First-principles data

wurtzite AlN (space group P63mc), +2.25% shear strain between [0001] and [11-20] / DFT (r2SCAN) / average nearest-neighbor distance: 1.884 Å / smallest first-neighbour distance of nitrogen: 1.884 Å / maximum first-shell bond length around nitrogen: 1.900 Å
Ba2CaMgZn2Se6 (space group C2/m) / DFT (LDA) / E_form: -1.5 eV per atom
Ti2ZnN (space group R-3m) / PET-OMat-S (machine-learned potential) / bulk modulus B: 124 GPa
ordered Cd0.25Zn0.75Te (space group P-4m2) / DFT (LDA) / lowest Γ-point phonon frequency excluding acoustic modes (imaginary reported as negative): 36.47 cm⁻¹
Sc6As2PSe3 (space group C2/m), uniaxial strain ∥ [100]: +1.2% / PET-OMat-S (machine-learned potential) (remark: without LO-TO splitting) / highest optical phonon frequency at Γ: 296 cm⁻¹
ordered Ge0.25Si0.75 (space group I-42d), uniaxial strain ∥ [100]: -3% / Tersoff (force field) / elastic strain energy: 5.724 meV atom⁻¹ / uniaxial stress σ (positive in tension): -2.874 GPa
CaAu2Ge2 (space group I4/mmm) / DFT (r2SCAN) / density of electronic states g(E) within roughly 0.2 eV on either side of the Fermi level: 0.284 states/eV per atom
Ca2AgZn3 (space group R-3m) / MACE-MPA-0 (machine-learned potential) / lowest Γ-point phonon frequency excluding acoustic modes (imaginary reported as negative): 78.31 cm⁻¹